the Σ7 (321)[-111] symmetric tilt grain boundary in bcc W was studied in r²SCAN + Landauer transport (remark: this method missed its lab check), where its specific resistance equals 1.17 fΩ m², its mean electron reflection probability equals 49.3 % and its Landauer conductance per area equals 0.4214 ×10¹⁵ S/m².